DFT results

| formula | symmetry | case | functional | result | measured |
|---|---|---|---|---|---|
| NiPtSiP2Se | Pca21 | (010) surface, slab: large | the study of adsorption in HSE06+D4 (starting from r2SCAN+rVV10's structures) | ΔE_ads(CO) at the HSE06-D4 level -1.51 eV | - |
| monoclinic NaLi2Tl3Cu2In2S10 | C2 | - | DFT (r2SCAN) | theoretical density 4.70 g cm⁻³; decomposition energy (negative if stable) 29 meV atom⁻¹; cohesive energy per atom 3.32 eV/atom | - |
| (012) orthorhombic MnMoN2 surface | Pbcm | - | DFT (r2SCAN) | γ_surf 2.24 J/m^2 | - |
| monoclinic Ti2O3 | Cc | - | r2SCAN+U | modulus of elasticity in shear 78 GPa; Young's modulus (Y) 195 GPa | Ti2O3 (R-3c): shear modulus 94.5 GPa |